1. 4H-silicon carbide, F_C–P_Si pair, 4H polytype, charge +1, spin 1/2, on the hexagonal site of Si and the quasi-cubic site of C, about C1 symmetry, nucleus: C with 1 P at 1.87 Å and 3 Si at 1.88 to 1.91 Å, 4.88 Å from the atom with the most spin: HSE06 ¹³C isotropic hyperfine parameter a_iso 30.7 MHz, anisotropic ¹³C HFC A_aniso (A∥ = A_iso + 2A_aniso) 2.30 MHz, atomic spin population (Voronoi partitioning) 0.029 electrons, l = 0 projected spin population in the atom's PAW sphere 0.004 electrons, integrated p spin density inside the atomic PAW sphere 0.012 electrons